Computed values

With r2SCAN+U, we obtain for Sr7CaMn4Fe4O24 (R3m) an average volume per atom of 11 Å3/atom.

With r2SCAN+rVV10, we obtain for LiSn₃Te₄ (I4/mmm) (remark: 65% if the elements aren't told apart) a Wulff area ratio A_{hkl}/A_total for the dominant form of 49 %.

With r2SCAN+rVV10, we obtain for a (001)-oriented surface of BiZr₂O₂ (I4/mmm) an E_vac − EF of 5.1 eV.

With r2SCAN, we obtain for La₃Zn₂Ga₉ (Immm) a mass density of 6.90 g cm⁻³, an E_hull (compound itself excluded from the hull) of 61 meV per atom, a crystal binding energy relative to isolated atoms of 3.43 eV/atom and a DOS(EF) of 0.31 per eV per atom.

With RPBE, we obtain for a (112̄1)-oriented surface of Pd₂Au₃In₃ (P6̄2m) an E_surf of 0.5 J/m^2.

Calculations on copper in an interstitial position (Cuᵢ) in Ag₂Ga₂Se₃S (C2) with the study of a defect (r2SCAN, against HSE06's band edges) yield an energy of formation of the defect with the Fermi energy at the gap centre, in the growth limit that favours it of 1.22 eV and a formation energy of the interstitial with the Fermi level at midgap, referenced to the pure element of 0.91 eV.

With r2SCAN+rVV10, we obtain for Pt3In2Bi (Cmcm) a ΔHf of -0.5 eV/atom.

With r2SCAN+rVV10, we obtain for a (100)-oriented surface of cubic perovskite potassium bismuthate an E_vac − EF of 5.2 eV.

Calculations on CoMnO3 (R-3) with r2SCAN+U yield a shear modulus of elasticity of 86 GPa and a Young's modulus E of 226 GPa.

Calculations on AgSi₁₅C₁₆ (Cm) with HSE06 yield a calculated electronic band gap of 1.2 eV.

With PET-MAD scaled to r2SCAN, in a cluster expansion on structures that the potential relaxed and DFT didn't, we obtain for Nowotny–Juza lithium zinc nitride (pair: Li Zn) an order–disorder transition temperature from an MLIP-based cluster expansion scaled to DFT of 1940 K, a temperature at which the structure becomes fully disordered in a machine-learning potential's cluster expansion, rescaled to DFT of 2000 K, an antisite fraction at 1000 K (MLIP cluster expansion scaled to DFT) of 0.5 % and a chemical ordering energy from a cluster expansion fitted to a machine-learning potential and rescaled to DFT of 76 meV per atom.

Calculations on BiThTe (P4/nmm) with r2SCAN+rVV10 yield a calculated electronic band gap of 0.0 eV.